amorphous In-Ga-Zn oxide (In:Ga:Zn = 2:3:1), O vacancy holding one H (charge 0; as H on metal; the missing O was bonded to 1 In and 2 Ga; nearest metals In at 1.8 Å, Ga at 1.9 Å, Ga at 2.4 Å, Zn at 2.8 Å and In at 3.0 Å) by DFT-HSE06 (remark: not checked against measurements; a learned potential made the glass) → energy relative to the mean of the two neighbouring charge states (positive if this form is never stable) 1.14 eV
InGaZnO4 (amorphous, low density, 5.53 g/cm³), O vacancy holding one H (charge 0; as H on metal; the missing O was bonded to 1 In and 2 Ga; nearest metals Ga at 1.6 Å, In at 2.1 Å, Ga at 2.4 Å, In at 3.5 Å and Zn at 3.5 Å) by DFT-HSE06 (remark: not checked against measurements; a learned potential made the glass) → energy relative to the mean of the two neighbouring charge states (positive if this form is never stable) 0.91 eV
amorphous Ga-Zn-O with Ga:Zn = 5:1, O vacancy (charge +1; the missing O was bonded to 3 Ga; nearest metals Ga at 1.7 Å, Ga at 1.9 Å, Ga at 2.1 Å, Ga at 2.8 Å and Zn at 3.1 Å) by DFT-HSE06 (remark: not checked against measurements; a learned potential made the glass) → energy relative to the mean of the two neighbouring charge states (positive if this form is never stable) 0.79 eV
amorphous-phase Ga2O3, O vacancy holding one H (charge 0; as H on metal; the missing O was bonded to 3 Ga; nearest metals Ga at 1.9 Å, Ga at 2.0 Å, Ga at 2.4 Å, Ga at 3.4 Å and Ga at 3.6 Å) by DFT-HSE06 (remark: not checked against measurements; a learned potential made the glass; it may ionize in a larger cell) → energy relative to the mean of the two neighbouring charge states (positive if this form is never stable) 0.32 eV
amorphous Ga-Zn-O with Ga:Zn = 2:1, O vacancy (charge +1; the missing O was bonded to 2 Ga and 2 Zn; nearest metals Ga at 1.8 Å, Ga at 2.0 Å, Zn at 2.5 Å, Zn at 2.5 Å and Zn at 2.8 Å) by DFT-HSE06 (remark: not checked against measurements; a learned potential made the glass) → energy relative to the mean of the two neighbouring charge states (positive if this form is never stable) 0.72 eV
amorphous Ga-Zn oxide (Ga:Zn = 1:1), O vacancy (charge +1; the missing O was bonded to 2 Ga and 1 Zn; nearest metals Ga at 1.9 Å, Zn at 2.2 Å, Ga at 2.9 Å, Ga at 3.0 Å and Ga at 3.6 Å) by DFT-HSE06 (remark: not checked against measurements; a learned potential made the glass) → energy relative to the mean of the two neighbouring charge states (positive if this form is never stable) 1.09 eV
amorphous Ga-Zn-O with Ga:Zn = 1:2, O vacancy (charge +1; the missing O was bonded to 1 Ga and 2 Zn; nearest metals Zn at 1.4 Å, Ga at 1.8 Å, Zn at 3.0 Å, Zn at 3.3 Å and Ga at 3.4 Å) by DFT-HSE06 (remark: not checked against measurements; a learned potential made the glass) → energy relative to the mean of the two neighbouring charge states (positive if this form is never stable) 0.59 eV
amorphous phase of In-Ga-Zn-O with 1:3:2 cation stoichiometry, O vacancy (charge +1; the missing O was bonded to 2 In, 1 Ga and 1 Zn; nearest metals In at 2.0 Å, In at 2.0 Å, Ga at 2.2 Å, Zn at 2.5 Å and Zn at 3.6 Å) by DFT-HSE06 (remark: not checked against measurements; a learned potential made the glass) → energy relative to the mean of the two neighbouring charge states (positive if this form is never stable) 0.44 eV
amorphous Ga-Zn-O with Ga:Zn = 1:5, O vacancy (charge +1; the missing O was bonded to 1 Ga and 3 Zn; nearest metals Ga at 1.8 Å, Zn at 2.3 Å, Zn at 2.3 Å, Zn at 2.4 Å and Zn at 3.5 Å) by DFT-HSE06 (remark: not checked against measurements; a learned potential made the glass) → energy relative to the mean of the two neighbouring charge states (positive if this form is never stable) 0.77 eV
amorphous phase of In-Ga-Zn-O with 1:3:6 cation stoichiometry, O vacancy (charge +1; the missing O was bonded to 1 Ga and 3 Zn; nearest metals Ga at 1.6 Å, Zn at 2.0 Å, Zn at 2.0 Å, Zn at 2.6 Å and Zn at 3.5 Å) by DFT-HSE06 (remark: not checked against measurements; a learned potential made the glass) → energy relative to the mean of the two neighbouring charge states (positive if this form is never stable) 1.02 eV
amorphous phase of In-Ga-Zn-O with 3:2:1 cation stoichiometry, O vacancy (charge +1; the missing O was bonded to 3 In and 1 Ga; nearest metals Ga at 1.8 Å, In at 2.3 Å, In at 2.6 Å, In at 2.7 Å and In at 3.7 Å) by DFT-HSE06 (remark: not checked against measurements; a learned potential made the glass) → energy relative to the mean of the two neighbouring charge states (positive if this form is never stable) 0.73 eV
amorphous In-Ga-O with In:Ga = 1:1, O vacancy (charge +1; the missing O was bonded to 1 In and 2 Ga; nearest metals Ga at 1.8 Å, Ga at 1.9 Å, In at 2.3 Å, In at 3.5 Å and Ga at 3.6 Å) by DFT-HSE06 (remark: not checked against measurements; a learned potential made the glass) → energy relative to the mean of the two neighbouring charge states (positive if this form is never stable) 1.18 eV
amorphous In-Ga-O with In:Ga = 1:5, O vacancy holding one H (charge 0; as H on metal; the missing O was bonded to 3 Ga; nearest metals Ga at 1.9 Å, Ga at 1.9 Å, Ga at 2.0 Å, Ga at 3.1 Å and Ga at 3.6 Å) by DFT-HSE06 (remark: not checked against measurements; a learned potential made the glass) → energy relative to the mean of the two neighbouring charge states (positive if this form is never stable) 0.74 eV
amorphous In-Ga-Zn oxide (In:Ga:Zn = 2:1:1), O vacancy holding one H (charge 0; as H on metal; the missing O was bonded to 1 In, 1 Ga and 1 Zn; nearest metals Zn at 2.0 Å, Ga at 2.2 Å, In at 2.2 Å, Ga at 3.0 Å and Zn at 3.5 Å) by DFT-HSE06 (remark: not checked against measurements; a learned potential made the glass; the structure isn't a minimum in HSE06; it may ionize in a larger cell) → energy relative to the mean of the two neighbouring charge states (positive if this form is never stable) 1.80 eV
amorphous In-Ga-O with In:Ga = 1:2, O vacancy holding one H (charge 0; as H on metal; the missing O was bonded to 2 In and 1 Ga; nearest metals In at 1.8 Å, Ga at 1.9 Å, In at 2.4 Å, Ga at 3.2 Å and Ga at 3.3 Å) by DFT-HSE06 (remark: not checked against measurements; a learned potential made the glass; it may ionize in a larger cell) → energy relative to the mean of the two neighbouring charge states (positive if this form is never stable) 0.98 eV